First-principles data

With r2SCAN meta-GGA, we obtain for the point defect Ga$_\text{i}$ in MnP-type NiSi (space group Pnma) (remark: with one Ni atom pushed out of its site) a volume that one added Ga atom takes up of 20.4 Å³.
With r2SCAN meta-GGA, we obtain for the point defect Ga$_\text{i}$ in ZnZr$_{8}$N$_{4}$ (space group I4/m) (remark: with one Zn atom pushed out of its site) a volume that one added Ga atom takes up of 17.6 Å³.
With r2SCAN meta-GGA, we obtain for interstitial Ga in Gd3Y13O24 (space group P1) a volume that one added Ga atom takes up of 18.1 Å³ and a change of the cell's net moment with one Ga atom added of -1 μB.
With r2SCAN meta-GGA, we obtain for the point defect Ga$_\text{i}$ in Fe$_{5}$Ga (space group Cmmm) a volume that one added Ga atom takes up of 22.0 Å³ and a change of the cell's net moment with one Ga atom added of -0.94 μB.